Formula; Method; Remark; Barrier height from the adsorbed reactant to the transition state [eV]; E_a,app (from the gas-phase reactant) [eV]
bond scission of adsorbed C2H2 that gives CHC* and H* on iridium (211); rev-vdW-DF2; this method missed its lab check; 0.50; -2.92